r²SCAN+rVV10 gives a C atom (in C5H12CuSi; bonded to 2 H, C and Cu) of the adsorbed product of the step O-H* + Cu(hfac)(vtms) → O-Cu(vtms)* + Hhfac (vtms = vinyltrimethylsilane) on hydroxyl-covered monoclinic HfO2(-111) with OH densities of 2.3 nm⁻² (terminal) and 2.3 nm⁻² (bridging) (coverage 0.76 per nm²) (remark: the product may have lower forms) a C–H bond length of 1.09 angstrom, a d_C-C of 1.40 angstrom, a C–Cu bond length of 1.96 angstrom and a vertical offset Δz from the highest non-H atom of the pre-adsorption surface of 2.6 angstrom.
r²SCAN + T-matrix and Boltzmann transport predicts that zinc at an interstitial site in gallium nitride (neutral, 1e20 defects/cm³, averaged over directions) (remark: this method missed its lab check) has a phonon thermal conductivity at 200 K of 145 W m⁻¹ K⁻¹, a phonon thermal conductivity at 400 K of 78.8 W m⁻¹ K⁻¹ and a phonon thermal conductivity at 600 K of 57.6 W m⁻¹ K⁻¹.
DD-PBE0 on HSE06 geometries gives substitutional silver on the titanium site in rutile titanium dioxide (P4_2/mnm) (charge 0, spin 1/2, about D2h symmetry, nucleus: Ti with 6 O at 1.90 to 2.01 Å, 3.6 Å from the atom with the most spin, mean of 4 alike) (remark: this charge is never the stable one) a N↑ − N↓ in the atom's Voronoi cell of 0.014 electrons.
binary-encounter-Bethe (BEB) theory on G0W0 levels//ωB97X-D3(BJ) gives gaseous C2F3I (name: trifluoroiodoethylene) (remark: not checked against measurements) a total electron-impact ionization cross section at 10 eV of 0.0459 Å², a total electron-impact ionization cross section at 12 eV of 0.544 Å², a total electron-impact ionization cross section at 15 eV of 1.68 Å², a total electron-impact ionization cross section at 20 eV of 3.64 Å², a total electron-impact ionization cross section at 30 eV of 7.06 Å² and a total electron-impact ionization cross section at 50 eV of 10.2 Å².